Computed values

With HISS, we obtain for O vacancy in the vicinity of the a-SiO₂/a-Al₂O₃ interface (in the amorphous Al₂O₃, 2.6 Å away from interface 1) (remark: one site in one model; one charge is only metastable; the glass itself may hold the carrier; the same calculation in HSE06 missed its lab check) a 0/-1 trap level above the valence band edge of amorphous Al₂O₃ of 6.83 eV.

Calculations on Zr on Hf's site next to interstitial F in monoclinic HfO2 (space group P21/c) (charge -1) with r2SCAN (remark: such values missed their lab check) yield an initial-state chemical shift of the oxygen 1s binding energy, referenced to the perfect lattice, for the atom with the higher value of 2 distinct kinds lying 3.0 Å from the centre of the defect of -0.14 eV, an initial-state shift in O 1s core-electron binding energy (ΔCEBE) from its perfect-crystal value, for a single atom 3.1 Å from the defect center of -0.21 eV, an initial-state shift in O 1s core-electron binding energy (ΔCEBE) from its perfect-crystal value, for a single atom 3.2 Å from the defect center of -0.26 eV, an initial-state shift in O 1s core-electron binding energy (ΔCEBE) from its perfect-crystal value, for a single atom 3.3 Å from the defect center of -0.35 eV, an initial-state shift in O 1s core-electron binding energy (ΔCEBE) from its perfect-crystal value, for a single atom 3.4 Å from the defect center of -0.19 eV and an initial-state shift in O 1s core-electron binding energy (ΔCEBE) from its perfect-crystal value, for a single atom 3.7 Å from the defect center of -0.34 eV.

With DD-r2SCAN, we obtain for Mg on Ga's site next to a vacancy of Ga in beta-Ga2O3 (space group C2/m) (on the Ga site with 4 O neighbours at a mean 1.84 Å and the Ga site with 6 O neighbours at a mean 2.00 Å, net spin 2 μB at charge -2 and 1 μB at charge -3, in a metastable form at charge -3) (remark: the pair isn't bound at some charges; its two charges lie on unlike sites) a trap level Et − Ev (2−/3−) of 3.47 eV and a trap depth Ec − Et (2−/3−) of 2.07 eV.

With harmonic transition-state theory on RPBE//rev-vdW-DF2, we obtain for the reaction CH2NH* → CHNH* + H* on Al/Cu-terminated η2-CuAl(001) (axes b < c < a) a log10 of the forward rate coefficient in s⁻¹ at 200 °C of 7.3, a log10 of the forward rate coefficient in s⁻¹ at 300 °C of 8.4, a log10 of the forward rate coefficient in s⁻¹ at 400 °C of 9.1, a log₁₀(k_−1/s⁻¹), reverse step, per site with θ = 1 for each reacting adsorbate, T = 300 °C of 10.3 and a log10 of the fraction of gas-phase collisions with the surface that lead to reaction at 300 °C of 0.0.